Simulation summary

formula & symmetry & theory & ΔE_f [eV/atom] \\
\hline
PuMg2H7 & P41212 & DFT (r2SCAN) & -0.38 \\
cubic Co2Zn3Si & Fd-3m & DFT (r2SCAN) & -0.20 \\